Simulation summary

## 2H-MoSe2 (P63/mmc) with I on 6.25% of the Se sites (2.0×10²¹ cm⁻³), bulk layered crystal, periodic array of neutral dopants, at the undoped r2SCAN+rVV10 lattice, site symmetry 3m
r2SCAN+rVV10 results
remark: not checked against measurements
mean bond distance between the iodine atom and its first neighbours: 2.780 Å
I displacement from the substitutional site: 0.25 Å
avg. NN bond length of the replaced host atom (undoped): 2.530 Å